Compound & Symmetry & Functional & Remark & Result \\
\hline
InP(100)/MgGeP$_2$(001) stack & - & r²SCAN+rVV10 with HSE06 band edges & - & valence band lineup (InP measured from MgGeP$_2$) 0.232 eV; conduction band lineup (InP measured from MgGeP$_2$) -0.472 eV \\
Rb$_2$PtC$_2$(10$\bar{1}$0)/KF(100) stack & - & r²SCAN+rVV10 with HSE06 band edges & - & valence band lineup (Rb$_2$PtC$_2$ measured from KF) 5.37 eV; conduction band lineup (Rb$_2$PtC$_2$ measured from KF) -1.54 eV \\
TiO$_2$(110) [P4$_2$/mnm]/Zn$_2$SnO$_4$(001) [spinel (100)] interface & - & r²SCAN+rVV10 & - & interfacial work of separation 0.838 J/m^2; shortest nearest-neighbour distance across the interface 1.86 Å; interface dipole Δ 1.94 eV \\
BiOF(001)/Cu$_3$NbS$_4$(100) interface & - & r²SCAN+rVV10 & - & shortest nearest-neighbour distance across the interface 2.07 Å \\
Ag(110) contact to TlBiS$_2$(10$\bar{1}$4) & - & r²SCAN+rVV10 with HSE06 band edges & this method failed a lab check: a barrier's change between two metals on one substrate & φ$_{Bp}$ 0.768 eV \\
YF$_3$(010)/RbCl(100) interface & - & r²SCAN+rVV10 & - & interfacial work of separation 0.266 J/m^2; shortest nearest-neighbour distance across the interface 2.84 Å; interface dipole Δ 1.08 eV \\
bilayer of Nb$_3$Cl$_8$ & - & r²SCAN+rVV10 & this method failed a lab check: normal stiffness & normal stiffness per unit area 54.3 GPa/nm \\
MoTe$_2$/ZrSeS van der Waals heterostructure & - & r²SCAN+rVV10 & - & binding energy per unit area 15.7 meV/Å^2; vertical distance between the layers 3.55 Å; interface dipole Δ -0.194 eV \\
In(001) contact to CdZnTe$_2$(100) [zincblende (110)] & - & r²SCAN+rVV10 with HSE06 band edges & this method failed a lab check: a barrier's change between two metals on one substrate & φ$_{Bn}$ 0.793 eV; φ$_{Bp}$ 0.737 eV \\
bilayer ZrTiS4 & - & r²SCAN+rVV10 & - & normal stiffness per unit area 65.8 GPa/nm; in-plane interlayer spring constant per unit area (k$_∥$) 18.7 GPa/nm; interlayer gap d$_{gap}$ (nucleus to nucleus) 2.92 Å \\
trigonal La$_2$O$_3$(0001)/GeSe(100) stack, coincidence cell 2 & - & r²SCAN+rVV10 with HSE06 band edges & - & valence band lineup (La$_2$O$_3$ measured from GeSe) -2.58 eV; conduction band lineup (La$_2$O$_3$ measured from GeSe) 1.36 eV \\
Ca$_2$Si(100)/YOF(0001) interface & - & r²SCAN+rVV10 & - & interfacial work of separation 0.458 J/m^2; shortest nearest-neighbour distance across the interface 2.26 Å; interface dipole Δ 0.753 eV \\
Cr(110) on Sc2O3(110) (bixbyite structure) & - & r²SCAN+rVV10 & - & interface distance d$_{int}$ 1.45 Å \\
ZnSe(110)/GaAs(110) interface & - & r²SCAN+rVV10 & - & interfacial work of separation 1.34 J/m^2; shortest nearest-neighbour distance across the interface 2.41 Å; interface dipole Δ -0.0188 eV \\
GaAs/In$_x$Al$_{1-x}$P (x = 0.375), pseudomorphic on GaAs(110) & - & HSE06 with spin–orbit coupling & - & conduction band lineup (In$_{0.375}$Al$_{0.625}$P measured from GaAs) 0.0917 eV; valence band lineup (GaAs measured from In$_{0.375}$Al$_{0.625}$P) 0.796 eV; calculated E$_g$(GaAs) 1.30 eV; calculated E$_g$(In$_{0.375}$Al$_{0.625}$P) 2.19 eV \\
Pa-3 PdAs2(100) on Pm-3m BaSnO3(100) & - & r²SCAN+rVV10 & - & shortest nearest-neighbour distance across the interface 1.84 Å; interface dipole Δ 1.09 eV \\
Cm InGa3N4(010) [wurtzite (11-20)] on P63mc AlN(10-10) & - & r²SCAN+rVV10 & - & interfacial work of separation 1.83 J/m^2; shortest nearest-neighbour distance across the interface 1.92 Å; interface dipole Δ 0.0918 eV \\
Nb$_3$B$_4$(001) contact to AgAlTe$_2$(101) & - & r²SCAN+rVV10 with HSE06 band edges & this method failed a lab check: a barrier's change between two metals on one substrate & φ$_{Bn}$ 1.10 eV; φ$_{Bp}$ 0.857 eV \\
GaMn$_3$Cr$_2$ & P4/mmm & r2SCAN & - & average volume per atom 14.4 A^3/atom \\
film of Ti$_2$AlC on GaSb(100) & - & r²SCAN with HSE06 band edges & this method failed a lab check: a barrier's change between two contacts on one III–V crystal; this method failed a lab check: a barrier's change between two nitrides or other such compounds on Si or Ge & φ$_{Bn}$ 0.442 eV; φ$_{Bp}$ 0.0954 eV \\
Al(111) contact to Bi$_4$Si$_3$O$_{12}$(100), coincidence cell 3 & - & r²SCAN+rVV10 with HSE06 band edges & this method failed a lab check: a barrier's change between two metals on one substrate & φ$_{Bn}$ 2.05 eV; φ$_{Bp}$ 2.79 eV \\
Pt(110)/NaErS$_2$(0001) interface, coincidence cell 3 & - & r²SCAN+rVV10 & - & shortest nearest-neighbour distance across the interface 2.51 Å; interface dipole Δ 3.69 eV \\
ordered AlSb$_{0.5}$As$_{0.5}$ & I$\bar{4}$2d & HSE06 & - & HSE06 hole complexity factor 1.1; m$_h$* in the lightest direction (HSE06) 0.45 mₑ; m$_h$* in the heaviest direction (HSE06) 0.54 mₑ; min[E$_{VB1}$(k) − E$_{VB2}$(k)] for the top two valence bands near the VBM (HSE06) 0.00 eV; assured hole complexity factor calculated with the HSE06 hybrid functional 1.1; assured HSE06 hole DOS effective mass 0.53 mₑ \\
ordered Ba$_{0.5}$Sr$_{0.5}$Pb$_3$ & Fm$\bar{3}$m & r2SCAN & - & average volume per atom 32.3 A^3/atom \\
TiC(100)/Ta$_2$GaC(0001) interface, coincidence cell 2 & - & r²SCAN+rVV10 & - & interfacial work of separation 4.12 J/m^2; shortest nearest-neighbour distance across the interface 2.22 Å; ΔΦ (TiC relative to Ta$_2$GaC) -0.490 eV \\
AuMo on an a-ZrO$_2$ substrate & - & r2SCAN & a learned potential made the glass & work function Φ of the detached electrode 4.48 eV; W$_{sep}$ (unrelaxed) 1.35 J/m^2 \\
MgI$_2$(0001)/Sr$_3$V$_2$O$_8$(0001) stack & - & r²SCAN+rVV10 with HSE06 band edges & - & valence band lineup (MgI$_2$ measured from Sr$_3$V$_2$O$_8$) -1.20 eV; conduction band lineup (MgI$_2$ measured from Sr$_3$V$_2$O$_8$) -2.29 eV \\
Y on CdZnTe2(001) & - & r2SCAN & - & interface energy E$_{int}$ -2.21 J/m^2 \\
YPd$_3$(111)/Sb$_2$Te$_3$(0001) interface & - & r²SCAN+rVV10 & - & shortest nearest-neighbour distance across the interface 2.62 Å; interface dipole Δ -0.185 eV \\
Co$_2$AlSi$_2$(01$\bar{1}$1)/CaPtF$_6$(01$\bar{1}$2) interface & - & r²SCAN+rVV10 & this method failed a lab check: work of separation & interfacial work of separation 2.23 J/m^2 \\
R-3 ZnPtF6(01-12) on P63mc AlN(11-20) & - & r²SCAN+rVV10 with HSE06 band edges & - & valence band lineup (ZnPtF$_6$ measured from AlN) -1.53 eV; conduction band lineup (ZnPtF$_6$ measured from AlN) -2.90 eV \\
BeSe(110)/GdAlO$_3$(110) interface, coincidence cell 3 & - & r²SCAN+rVV10 & - & interfacial work of separation 1.17 J/m^2; shortest nearest-neighbour distance across the interface 1.54 Å; interface dipole Δ 1.55 eV \\